First-principles data

r²SCAN+rVV10 gives a C atom (in C12H34N4Zr; bonded to 2 H, N and C; one of 4 alike) of reacted Zr(NEtMe)4 (turned into C12H34N4Zr (with H2 from the slab, on O)) on amorphous SiO2 with 4.1 OH per nm² (coverage 0.69 per nm²) (remark: one small patch, and a learned potential made the glass; the surface is metastable, as it has a lower form; other products may be lower) a bond length C-H of 1.10 Å, a bond length C-N of 1.46 Å, a bond length C-C of 1.53 Å and a height above the adsorbate-free surface's top heavy atom of 1.1 Å.
r²SCAN+rVV10 gives a C atom (bonded to 3 H and C) of intact adsorbed acetic acid on a-Al2O3 with OH coverage of 7.2 nm⁻² (areal coverage of 0.90 per square nanometer) (remark: one small patch, and a learned potential made the glass; the surface is metastable, as it has a lower form) a bond length C-H of 1.09 Å, a bond length C-C of 1.49 Å and a height above the adsorbate-free surface's top heavy atom of 1.9 Å.
r²SCAN+rVV10 gives a C atom (in C9H24HfN3; bonded to 3 H and C; C-C 1.53 Å; one of 2 alike) of the adsorbed product of the step Hf(NEtMe)4 → Hf(NEtMe)3* + NEtMe* on bare monoclinic HfO2(-111) (coverage 0.76 per nm²) (remark: the product may have lower forms) a bond length C-H of 1.09 Å and a height above the adsorbate-free surface's top heavy atom of 4.8 Å.
r²SCAN+rVV10 predicts that a C atom (in C4H10AlO; bonded to 3 H and C; one of 2 alike) of reacted AlMe2(OiPr) (split into C4H10AlO (on Si) and CH3 (on Si)) on bare Si(100) in the p(2×2) buckled-dimer reconstruction (areal coverage of 0.85 per square nanometer) (remark: other products may be lower) has a bond length C-H of 1.09 Å, a bond length C-C of 1.51 Å and a height above the adsorbate-free surface's top heavy atom of 2.4 Å.